First-principles data

r2SCAN predicts that a Zn dopant on a Ga site (ZnGa) in GaAlBAs<sub>3</sub> (space group P3m1, No. 156) (site fraction 1/9) has a substitution energy of 0.69 eV.

PBE gives the (010) facet of MnP-type platinum silicide (5.4 Å thin film) (remark: doubtful: it includes the strain energy of another functional's geometry) a surface energy of 1.55 J/m².

HSE06 gives Ga<sub>4</sub>AlPAs<sub>4</sub> (space group P1, No. 1) a calculated widest gap near the Fermi level of 1.413 eV and a calculated gap between filled and empty levels of 1.413 eV.

MACE-MPA-0 (machine-learned potential) gives a Co dopant on a Ni site (CoNi) in LaNiSi (space group I4<sub>1</sub>md, No. 109) (at a (001) biaxial strain of -1.5% (ordered structure's axes), site fraction 1/10) a substitution energy of 0.46 eV.

PBE predicts that the (010) surface of WIrO4 (space group Cmmm) (6.6 Å film) has a calculated band gap of 0.00 eV.

r2SCAN gives CsRbO<sub>2</sub> (space group Imm2, No. 44) a calculated band gap of 2.16 eV.

PBEsol gives a Sb dopant on a S site (SbS) in a sheet of molybdenum disulfide (4.17% Sb doping) a height between the outermost atoms of 3.658 Å, a mean distance from the doped site to its 3 nearest neighbours of 2.780 Å and a change in area per atom of 0.162 %.

PBE+D3(BJ) gives a sheet of Sb2S3 (space group C2/m) (1 layer) a cleavage energy of 0.31 J/m².

vdW-DF-C09 gives a Pb dopant on an In site (PbIn) (4-fold site) in InGaS<sub>3</sub> (space group P1, No. 1) (site fraction 1/6) (remark: doubtful) a net spin moment of the cell of 0.485 μB and a largest spin moment on one atom of 0.134 μB.

GFN1-xTB (tight binding) predicts that GeSi<sub>3</sub> (space group P-4m2, No. 115) (remark: doubtful: the gap is so narrow that the bands may be crossed or inverted) has a calculated band gap of 0.14 eV.

SCAN predicts that a Bi dopant on a Cd site (BiCd) in CdSnS<sub>3</sub> (space group R-3, No. 148) (site fraction 1/6) (remark: doubtful: it includes the strain energy of another functional's geometry) has a substitution energy of 1.61 eV.

rVV10 gives a neutral vacant Sn site (VSn) (site 2 of 2) in TaSn<sub>4</sub>S<sub>10</sub> (space group P-3m1, No. 164) (45-atom supercell, referenced to the pure elements) a defect formation energy of 5.59 eV.

revPBE+D3(BJ) predicts that a 2D slab of BiSb<sub>3</sub>Se<sub>2</sub>Te<sub>4</sub> (space group Cm, No. 8) (2 monolayers) has an electron affinity of 4.31 eV.

revPBE predicts that a Sb dopant on a Ta site (SbTa) in a sheet of tantalum diselenide (8.33% Sb doping) has a work function of 5.34 eV.

PBEsol gives CdMg3S2Se2 (space group Cmm2) a static permittivity of 7.6.

PBE+D3 gives neutral interstitial Au (Au<sub>i</sub>) in RbLaAu<sub>4</sub>O<sub>8</sub> (space group I-4, No. 82) (28-site supercell) (remark: doubtful: the moment doesn't fit the electron count, so bands are partly filled on this k-mesh) a net spin moment of the cell of 0.778 μB and a largest spin moment on one atom of 0.111 μB.

PBE+D3(BJ) predicts that a sheet of ZnBi2Se4 (space group R-3m) (2 layers) has an electron affinity of 4.73 eV.

PBE predicts that the (110) facet of gallium antimonide (13.2 Å thin film) has a surface energy of 0.45 J/m².

PBEsol predicts that neutral interstitial C (C<sub>i</sub>) in bct tin (space group I4/mmm, No. 139) (32-site supercell) has a largest shift of a host atom of 0.262 Å.

RPBE predicts that BaCd2P2 (space group P-3m1) (remark: doubtful: it includes the strain energy of another functional's geometry) has an energy of formation of -0.59 eV per atom.

PBE gives a Pb dopant on an As site (PbAs) (site 2 of 2) in titanium arsenide (space group P6<sub>3</sub>/mmc, No. 194) (site fraction 1/16) a density of states within about 0.4 eV of the Fermi level of 0.575 states/eV per atom.

r²SCAN+D3(BJ) predicts that ZrSSe (space group C2/m, No. 12) has a mean spacing of the layers of 6.065 Å.

PBEsol gives a sheet of Si3H (with F for the outermost H) a mean distance to the nearest neighbour of 1.988 Å, a height between the outermost atoms of 10.25 Å and a distance from a replaced site to the nearest atom of the rest of the film of 1.627 Å.

Experiment gives SiO2 (phase not stated) a mean surface energy of 0.307 J/m² (silica). optB86b-vdW gives the (100) facet of α-cristobalite silica (12.7 Å thin film) (remark: doubtful: it includes the strain energy of another functional's geometry) a surface energy of 2.10 J/m².